Computed values

Compound, System, Theory, Remark, "⟨ICOHP⟩ of I–Al bonds, added I bound to 2 Al [eV]", Average covalent bond order ICOBI between I and Al for newly added I bonded to 2 Al
initially unpassivated aluminum (100) surface with iodine adsorbed to an areal density of 9.4 atoms/nm², 1.27 nm² cell, r2SCAN+rVV10, "a rebuilt layer, which a real surface needn't reach; from a provisional projection", -3.62, 0.60